First-principles data

* 3C-SiC crystal (F-43m) with 1.5×10²¹ selenium atoms per cubic centimeter incorporated on 3.12% of its carbon sites, neutral dopants in a periodic supercell, lattice constants fixed at the undoped r2SCAN values, -43m site symmetry: r²SCAN (remark: not checked against measurements) average distance from Se to its nearest neighbors 2.253 Å, Se off-center displacement 0.00 Å, average bond length of the replaced host atom before doping 1.887 Å